DFT results

Pb₃SnS₄ (#123) was studied in HISS, where its average volume per atom equals 25.9 Å³ per atom.